Calculated properties

| Compound | Symmetry | Theory | Polycrystalline shear modulus in the Voigt-Reuss-Hill approximation [GPa] | Hill Young's modulus EH [GPa] | Frequency of the highest optical mode at Γ in the computed cell [cm^-1] | Energy of mixing ΔE_mix (reference states: SiSn and SiGe, both in space group P63mc) [meV per atom] | ν (Hill average) | Empirically predicted hardness HV [GPa] |
|---|---|---|---|---|---|---|---|---|
| Si6SnGe5 | P31m | SevenNet-l3i5 (machine-learned potential) | 32.88 | 84.02 | 347.5 | 26.27 | 0.278 | 4.964 |